Cd₃GeN (space group Pm-3m), at the lattice parameters of Mg₃GeN; r²SCAN; mean nearest-neighbour distance 2.290 angstrom; average distance from the Cd site to its 2 nearest neighbors 2.115 angstrom
Mg₂SSe (space group R-3m), -3% biaxial strain in (0001), no Poisson relaxation; r²SCAN; mean nearest-neighbour distance 2.594 angstrom; shortest S–neighbor distance in the first coordination shell 2.577 angstrom; largest S–ligand distance in the first coordination shell 2.577 angstrom
MgFeO₄ (space group Pnc2), at the lattice parameters of MgRuO₄; r²SCAN; mean nearest-neighbour distance 1.810 angstrom; average distance from the Fe site to its 6 nearest neighbors 1.885 angstrom
ZrFe₅O₃ (space group P31m), at the lattice parameters of ZrTi₅O₃; GGA-PBEsol; mean nearest-neighbour distance 1.966 angstrom; average distance from the Fe site to its 3 nearest neighbors 2.219 angstrom
CuAu-ordered GaAlN₂ (space group P-4m2), sheared by +3.38% between the [100] and [001] axes; r²SCAN; mean nearest-neighbour distance 1.897 angstrom; shortest Ga–neighbor distance in the first coordination shell 1.938 angstrom; largest Ga–ligand distance in the first coordination shell 1.966 angstrom
Mg₃Cu₂ZnSi₂ (space group P3m1), at the lattice parameters of Mg₃Ir₂ZnSi₂; r²SCAN; mean nearest-neighbour distance 2.551 angstrom; average distance from the Cu site to its 3 nearest neighbors 2.405 angstrom
TaNbGe (space group I4mm), at the lattice parameters of TaNbSn; r²SCAN; mean nearest-neighbour distance 2.924 angstrom; average distance from the Ge site to its 10 nearest neighbors 2.948 angstrom
LiScSTe (space group P3m1), at the lattice parameters of LiLuSTe; HSE; mean nearest-neighbour distance 2.586 angstrom; average distance from the Sc site to its 3 nearest neighbors 2.642 angstrom